Compound	Space group	System	Theory	Result
ZnMn2S4	Fd-3m	-	r²SCAN	formation energy per atom -0.90 eV per atom
YCo2Si2	I4/mmm	-	the RPA on formation and cohesion (on PBEsol's orbitals)	RPA cohesive energy 5.04 eV per atom
HfO2	P42/nmc	gap: HSE06, wavelength: 589, thickness: 500	r²SCAN	computed Kane parameter Ep for the transition across the lowest direct bandgap 2.75 eV
YbAuAs	P63/mmc	-	r²SCAN	crystallographic density Dx 11.36 g cm⁻³; energy relative to competing phases -30 meV atom⁻¹; atomisation energy per atom 3.75 eV per atom; DOS at the Fermi level 0.14 per eV per atom
Cr4SiS8	F-43m	-	r²SCAN	crystallographic density Dx 3.41 g cm⁻³; energy relative to competing phases 47 meV atom⁻¹; atomisation energy per atom 4.18 eV per atom
BiIBr3	F222	-	r²SCAN	crystallographic density Dx 4.23 g cm⁻³; energy relative to competing phases 45 meV atom⁻¹; atomisation energy per atom 2.13 eV per atom
CaMnTc2O6	R3	-	r²SCAN	volume per atom 11.4 Å^3/atom
Mn3Al2Si4	C222	NSP calculation	r²SCAN	volume per atom 11.7 Å^3/atom
Ba3MnSe4	I-43m	-	r²SCAN	site magnetic moment (max.) 4.36 Bohr magnetons; magnetization 0.00 T; energetic preference for ferromagnetism over the lowest-lying alternative ordering -2 meV per magnetic atom
LaPtPb	P-62m	-	GGA-PBE	crystallographic density Dx 11.80 g cm⁻³; energy relative to competing phases -15 meV atom⁻¹; atomisation energy per atom 5.11 eV per atom; DOS at the Fermi level 0.44 per eV per atom
BiMnVO5	P-1	-	r2SCAN+U+rVV10	volume per atom 13.8 Å^3/atom
GeAs4Te7	P-3m1	-	evGW0	computed band-gap energy 0.44 eV
Cs5Bi3B2S10	P2/m	-	HSE06	computed band-gap energy 2.12 eV
Li7N2Cl	C2/m	-	r²SCAN	computed band-gap energy 1.70 eV
CuMnWO6	P-421m	-	r²SCAN	magnetic moment per atom 0.00 μB per atom
TlScAlF7	P21	-	r2SCAN+rVV10	crystallographic density Dx 4.96 g cm⁻³; energy relative to competing phases 10 meV atom⁻¹; atomisation energy per atom 5.34 eV per atom